gas-phase reaction AlH2(SiMe3) → AlH + SiHMe3 by PBE0-D3(BJ) (remark: not checked against measurements) -> reaction enthalpy change, ΔH_rxn (298 K) 109.4 kJ mol⁻¹, ΔS of reaction at T = 298 K and p = 1 bar 112 J/(mol K)
Mo_3/O-TiN(111) (full O layer on the next N sites), most stable structure located, not reacted with the substrate by DFT-PBEsol (remark: the same calculation in r2SCAN+rVV10 missed its lab check; an idealized termination) -> energy gain per atom on clustering of isolated adatoms (positive if clustering is favorable) 0.16 eV, energy to remove one atom from the cluster as an isolated adatom 0.92 eV, E/atom above the bulk metal 2.97 eV, per-atom atomisation energy of the adsorbed cluster into gas-phase atoms, leaving the clean slab 4.15 eV
the gas-phase dissociative ionization e⁻ + GeH3Br → GeH2Br⁺ + H + 2 e⁻ by CCSD(T)//ωB97X-D3(BJ) (remark: not checked against measurements) -> 0 K thermochemical limit for the reaction 11.38 eV
thermal ALD of Rh on Rh(111) from Rh(CH2CHCH2)(CO)2, then N2H4, doses: 10 Pa for 2 s then 100 Pa for 10 s, with 5 s purges by a mean-field microkinetic model on rev-vdW-DF2 (worse than guessing on published processes) (remark: this model missed its lab check; the model has no sink for the precursor's carbon, so any that stays limits growth; rests on which adsorbates are assumed to crowd each other; the precursor may go on decomposing, so the real window may end far lower; the film may be impure; near this end, growth that counts as self-limited may still rise with the dose) -> bottom of the ALD process temperature window, scan of 50–400 °C 250 °C
alpha-GaN, ruthenium in an interstitial position, spin state with total moment 1 μB for defect charge +1 and 0 μB for defect charge 0, metastable form of the defect at charge +1 by DFT-r2SCAN (remark: one charge is never the lowest (negative U); the spin is unsure; such energies were too low in their lab check) -> vertical PL energy, conduction band electron captured by the defect at q = +1 0.07 eV, vertical photoionization energy for electron emission from charge state 0 1.02 eV, classical (Franck-Condon) emission energy for radiative hole capture at charge 0 1.34 eV, vertical photoionisation energy for hole release from charge state +1 2.29 eV
an O vacancy with 2 N in place of 2 O beside it near the interface of amorphous HfO2 on amorphous InGa3Zn2O8, 0.2 Å into the amorphous HfO2 from interface 1 by HISS (remark: one site in one model; shallow levels aren't counted; includes a wider rearrangement of the stack; the defect moves or rebonds away from this site; a nearby site is lower; a lower state of another sort isn't counted) -> stable charge state at the a-InGa₃Zn₂O₈ VBM 4 e, equilibrium charge state at EF = EC in a-InGa₃Zn₂O₈ 0.00 e
O-deficient site (V_O) with 2 F added, close to the a-Al₂O₃/a-InGaZn₄O₇ interface, 0.7 Å deep in a-Al₂O₃, measured from interface 1 by DFT-HSE06 (remark: one site in one model; shallow levels aren't counted) -> lowest-formation-energy charge state across the whole amorphous InGaZn₄O₇ band gap 0.00 e
Si₃N₄/Si(001), Si atom (bonded to 3 N at 1.66 to 1.78 Å; 1.8 Å from the defect's centre; 1.7 Å into the amorphous Si3N4 from the interface) at an N vacancy (charge 0; spin moment 1 μB; 3.3 Å into the amorphous Si3N4 from the interface) in a stack by DFT-HSE06 (remark: one small model of the interface) -> silicon partial atomic charge (IAO scheme, ground state) 1.10 e
O⁺ elimination from TaO(OH)₃⁺ in vacuum to yield Ta(OH)₃ by ωB97M-V//ωB97X-D3(BJ) (remark: not checked against measurements) -> ΔE of dissociation at 0 K 11.65 eV
Si(001)-(2×1) with SB steps lacking rebonded edge atoms and H passivation away from the reaction site, reaction PH2* + H* → PH* + H2(g) (elimination from an adsorbed fragment; the group's H leaves with the other site's H, and its P atom bonds to that site) at two neighbouring atoms of a step's edge (Si-PH2 and Si-H), cell cross-section 4.73 nm² parallel to the surface by RPBE//r2SCAN+rVV10 (remark: not checked against measurements) -> barrier height 2.24 eV, reverse reaction barrier relative to the adsorbed product state 1.27 eV
bare Mo(110) surface against an AlN(0001) surface with mixed NH₂/NH₃ termination, three NH₂ for every NH₃ on the top Al atoms, initial uptake of MoCl5 after the inhibitor pyridine (100 Pa; a full layer wherever it stays), precursor pressure of 10 Pa by transition-state theory on optB88-vdW//r2SCAN+rVV10 (no better than guessing on published processes) (remark: r2SCAN+rVV10 missed its lab check on sticking probabilities; first steps on ideal surfaces, not a film's selectivity; this approach missed its lab check on selectivity; uptake on AlN may be too low; uptake on Mo(110) may be too high) -> log10 uptake rate on Mo(110) minus log10 uptake rate on AlN at 250 °C 2.9
polar o-HfO₂ with 6.25% of the cations replaced by Sc and 1.56% of the O sites left vacant as compensation, (001) film, 0% biaxial strain, Hf₃₀Sc₂O₆₃ SQS cell, single domain, axis 1 = long axis, axis 3 ∥ P (fluorite reference) by DFT (LDA) (remark: not checked against measurements) -> C11 415 GPa, C22 406 GPa, C33 402 GPa, C23 139 GPa, C13 134 GPa, C12 168 GPa
amorphous In-Ga-Zn oxide (In:Ga:Zn = 10:1:1), O atom (bonded to 4 In; 3.67 Å from the defect) at an O vacancy holding two H (charge 0; as two H on metals; the missing O was bonded to 4 In; nearest metals In at 2.1 Å, In at 2.2 Å, In at 2.3 Å, In at 2.3 Å and In at 3.4 Å) by LAK on r2SCAN geometries (remark: such values missed their lab check; a learned potential made the glass) -> electric quadrupole coupling constant C_Q of the O-17 nucleus 2.44 MHz
a single Mo adatom on one layer of pseudomorphic Cu on Ru(0001) by DFT-PBEsol (remark: not checked against measurements; a lower route may have been missed; the adatom is metastable, as it's lower once it enters or rearranges the surface; it may sink or react before it hops; it's partly embedded in the top layer; the added element's arrangement is assumed) -> adatom migration barrier for hopping in the most favourable direction 1.290 eV
hydroxylated α-Al2O3(0001), with 15.3 bridging OH per nm², after adsorbing 5.8 HCl per nm², removal of one surface atom as AlCl3(g), 1.37 nm² cell by HSE06//r2SCAN+rVV10 (remark: not checked against measurements; an upper bound) -> energy required for removal at the least strongly held site found, any ligands being taken from the surface 2.88 eV
Ti₂N in No. 136, one H atom captured by the Ti monovacancy, H coordination: 3 Ti + 1 N by DFT-r2SCAN -> H Bader charge -0.66 e, Bader atomic volume of hydrogen 7.0 Å^3
gaseous SnBr3 by ωB97M-V//PBE0-D3(BJ) -> multiplicity of the most stable spin state 2
anatase cell of 8 TiO₂ units with 1 Zn and 1 W occupying Ti positions, most stable configuration found, cell and ions fully relaxed, P4̄2m symmetry, ideal anatase axes (a ≤ b) by DFT (LDA) (remark: the same calculation in r2SCAN+rVV10 missed its lab check) -> polar soft-mode frequency ωSM along a 245 cm-1, soft-mode frequency along the b axis 245 cm-1, soft-mode frequency (E ∥ c) 323 cm-1, proportion of the ionic dielectric response along a arising from the soft phonon 0.50, soft-mode share of the b-axis lattice permittivity 0.50, fractional soft-mode contribution to ε_ion along c 0.36
rhombohedral Sb2Te3 in R-3m, B on Sb's site by DFT-HSE06 -> d_min(B–Te), q = 0 2.17 Å, displacement of B from the lattice site in charge state 0 1.28 Å
a-HfO₂ with an OH site density of 6.7 sites/nm², butanal adsorbed, cell footprint 1.19 nm² by r2SCAN+rVV10 (remark: one patch of a glass that a learned potential made) -> nearest-neighbour distance from the molecule's O to surface Hf 2.38 Å, adsorbate net charge from Bader analysis 0.00 e
bare C54-TiSi2(001), reaction HfCp2Me2 → C12H15Hf* + H* (by C-H scission; HfCp2Me2 = bis(cyclopentadienyl)dimethylhafnium), 1.57 nm² cell, gas at 10 Pa by transition-state theory on r2SCAN+rVV10 (remark: this method missed its lab check on sticking probabilities; a lower, reacted state exists; other bonds change too; the slab has a lower form) -> common logarithm of the rate coefficient for the reverse process (per second) at 250 °C 12.3
saddle point of the gas-phase HCl + c-(OSiH₂OSiH₂) → HOSiH₂OSiH₂Cl reaction, singlet path; second reactant: a molecular model of a siloxane ring of two Si; surface modeled: silica by ωB97X-D3(BJ) -> forming Si–Cl bond length 2.58 Å, MBO of the forming Si–Cl bond 0.48
reaction Mo(N(CH3)2)2* + H* → Mo(N(CH3)2)* + HN(CH3)2* on Mo(111) by harmonic transition-state theory on r2SCAN+rVV10//rev-vdW-DF2 (remark: the same calculation in rev-vdW-DF2 missed its lab check on barriers; a lower minimum lies just before the saddle) -> log10 k_fwd (s⁻¹ per site, unit coverages) at 200 °C -2.6, log10 k_fwd (s⁻¹ per site, unit coverages) at 300 °C 0.3, log10 k_fwd (s⁻¹ per site, unit coverages) at 400 °C 2.4
Cl on S's site beside Cl on S's site in the same plane in free-standing monolayer 2H-WS2 by DFT-HSE06 (remark: not checked against measurements) -> binding energy of the complex (neutral defects, energy cost of separating the pair) 0.29 eV
one Ta atom on substrate-free monolayer 1H-WSe₂ with an isolated O_Se point defect in the top Se sublayer by HSE06+rVV10 on r2SCAN+rVV10 geometries (remark: the same calculation in r2SCAN+rVV10 missed its lab check; the highest hop lies on one face, not in the crossing) -> saddle-point energy for passing through, measured from the free-atom limit -1.25 eV, energy change from an adatom on the pristine sheet to the transition state for crossing the sheet 0.60 eV
low-density amorphous structure of InGaZnO₄ at 5.24 grams per cubic centimetre, In atom (with a share of the trapped electrons; neighbours O at 2.11, 2.20 and 2.37 Å; nearest metal Zn at 2.81 Å; 2.67 Å from the defect) at an O vacancy holding one H (charge -1; as H on metal; the missing O was bonded to 1 In, 1 Ga and 1 Zn; nearest metals Zn at 1.6 Å, Ga at 2.1 Å, In at 2.7 Å, In at 3.6 Å and In at 3.7 Å) by LAK on r2SCAN geometries (remark: such values missed their lab check, which had only other elements; a learned potential made the glass; metals trap two of the electrons, and in HSE06 such forms are almost never as stable as charge +1; includes a lasting rearrangement of the glass) -> ¹¹⁵In NMR quadrupolar coupling parameter C_Q -337 MHz, η (EFG) 0.65
an interstitial O2 molecule in amorphous In-Ga-Zn oxide (In:Ga:Zn = 1:1:2), at a site beside a void where it rests at charge 0 as a triplet O2 molecule, with O bonded to no metal, and O bonded to no metal by DFT-r2SCAN (remark: a learned potential made the glass; not checked against measurements, and a related check on crystals missed; one site in one model) -> effective U parameter (correlation energy) -0.08 eV
rocksalt NiH, after r2SCAN structural relaxation by r2SCAN + Boltzmann transport with a constant mean free path (remark: not checked against measurements) -> transverse Lorentz-force magnetoresistance Δρ/ρ (mean over three axes, B × MFP = 100 T nm) 0.052 %, transverse Lorentz-force magnetoresistance Δρ/ρ (mean over three axes, B × MFP = 1000 T nm) 3.3 %, orbital Δρ∥/ρ0 averaged over three axes at Bℓ = 100 T·nm 0.085 %, orbital Δρ∥/ρ0 averaged over three axes at Bℓ = 1000 T·nm 7.5 %
4H-SiC, complex of germanium at the silicon position and a carbon-on-silicon antisite, 4H polytype, charge 0, Cs symmetry, local vibrational mode: the 3rd highest of 4, in a phonon gap by DFT-r2SCAN (remark: its lab check passed, but had no case like this) -> harmonic isotope shift ν(¹³C) − ν(¹²C) for substitution of the defect C atom -3.1 cm-1
hcp Ru(0001) / 1 atomic plane of hcp Ti(0001) / hcp Ru(0001) junction, bottom-to-top order, 16:13:16 commensurate interface supercell (surface cells per layer), max. strain 1.5%, layer-to-layer twist of close-packed rows 14°, then 14° by PBEsol + Landauer transport (remark: the same calculation in r2SCAN missed its lab check on sharp joins of pure metals; an idealized interface) -> AR 0.838 fΩ m², mean electron reflectance 58.4 %, Landauer conductance per unit area 0.6972 ×10¹⁵ S/m²
amorphous In-Ga-Zn-O (In:Ga:Zn = 1:3:6), Zn atom (with a share of the trapped electrons; neighbours O at 1.99, 2.00 and 2.00 Å; nearest metal In at 2.59 Å; 4.65 Å from the defect) at interstitial H (charge -1; as a hydroxyl; nearest metals Zn at 2.4 Å, Zn at 2.7 Å, In at 2.7 Å, In at 2.7 Å and In at 2.8 Å) by HSE06 on r2SCAN geometries (remark: such values missed their lab check; a learned potential made the glass; metals trap two of the electrons, and in HSE06 such forms are almost never as stable as charge +1; includes a lasting rearrangement of the glass) -> ⁶⁷Zn quadrupole coupling constant (C_Q) 20.2 MHz, η (EFG) 0.51
RuF3 adsorbed on Al-terminated RuAl(100) precovered with 11.2 F per nm², 1.07 nm² cell by rev-vdW-DF2 (remark: this method missed its lab check on clean surfaces; the surface itself rearranges; the layer rearranges into a higher form than its reference, and a lower one may exist) -> E_ads (negative if bound) -3.79 eV